DFT-PBEsol predicts that CdHgTe2 (P3m1) (-0.5% [11-20] uniaxial strain) has a theoretical band gap of 0.0 eV.
DFT-PBEsol predicts that Ba2SbNbTe6 (P-3m1) (pressurized to 1 GPa) has a theoretical band gap of 0.0 eV.
HSE06@PBE gives InAl2P3 (Cmc21) (ε_biax = -2.25% in the (001) plane, all other strains zero) (remark: doubtful: the k-points may have missed a band edge, or a crossing of bands) a theoretical band gap of 2.5 eV.
DFT-PBE gives Pb4S3Se (Cmmm) (-1.5% biaxial strain parallel to (001)) a theoretical band gap of 0.2 eV.
GLLB-SC predicts that YGa2Al3N6 (P3m1) (+1% biaxial strain parallel to (11-20)) has a theoretical band gap of 3.5 eV.
mBJ predicts that BAl5N6 (P3m1) has a theoretical band gap of 4.4 eV.
WC predicts that MoPBr (P-6m2) has a theoretical band gap of 0.0 eV.
GW (G0W0 from PBE) gives GaP (gallium(III) phosphide) a theoretical band gap of 2.2 eV. Measurements on it find a band gap of 2.24 eV (p-type).
hybrid DFT (HSE06) gives YErV2O8 (I-4) (+3% biaxial strain parallel to (001)) a theoretical band gap of 4.2 eV.
PW91 gives RuNi (P4/mmm) (on the lattice of RuIr) a theoretical band gap of 0.0 eV.
DFT-PBE gives SrPbHf2O6 (P4/mmm) a theoretical band gap of 3.1 eV.
GLLB-SC gives Zr3Sn3N8 (R3) a theoretical band gap of 2.3 eV.